Formula  Space group  Case  Theory  Remark  Substitutional energy [eV]
ZrSn₃S₈  R-3m, rhombohedral  Se_S (next to 3 Sn), 1-in-16 replacement  r2SCAN  -  0.1
Hf₂S₂SeTe  P3m1, trigonal  Bi_Te, 1-in-4 replacement  optB88-vdW  doubtful: it includes the strain energy of another functional's geometry  1.4